r²SCAN run on Zr5O2N (space group C2/c) finished: distance between the nearest zirconium and nitrogen atoms = 2.25 Å, distance between the nearest zirconium and oxygen atoms = 2.26 Å
r²SCAN+U run on NaCo(SO₄)₂ (space group C2/m) finished: largest on-site spin moment (sphere-integrated) = 3.03 μ_B
r²SCAN run on CaNpZrO6 (space group P-31c), 237Np Mössbauer spectrum finished: Np isomer shift relative to NpAl₂ = -60 mm/s
r²SCAN run on WPt12Cu3 (space group P4/mmm) finished: calculated E_gap = 0.00 eV
r²SCAN+rVV10 run on RhBi₂ (space group C2/m) (remark: metallic, and in good metals electrons carry most of the heat) finished: K/μ = 3.81, compressional wave velocity = 2.41 km s⁻¹, shear-wave speed c_s = 1.06 km s⁻¹, Debye sound velocity v_D = 1.20 km s⁻¹, characteristic Debye temperature Θ = 122 K, glass limit of κ_lat = 0.30 W/(m·K)
r²SCAN run on CaPd₅Sn₃ (space group Cmcm) finished: mean Bader charge on calcium atoms = 1.45 e, mean Bader charge on palladium atoms = -0.53 e, mean Bader charge on tin atoms = 0.40 e
r²SCAN + SOC run on CuScSnS₃ (space group P2₁/m) finished: valence-band spin splitting = 0.00 meV, VB spin-splitting coefficient α = 0.00 eV Å, spin-splitting energy ΔE (CB) = 0.00 meV, linear spin-splitting coefficient of the conduction band = 0.00 eV Å
r²SCAN run on Ba₂Au₄In₂Ga (space group I4/mmm) finished: V_zz at the Ba nucleus = 0.83 ×10²¹ V/m², quadrupole asymmetry parameter for barium = 0.00, absolute value of eQV_zz/h at the barium nucleus = 4.73 MHz, highest-frequency Ba NQR line = 2.36 MHz, V_zz at the In nucleus = 1.81 ×10²¹ V/m², quadrupole asymmetry parameter for indium = 0.00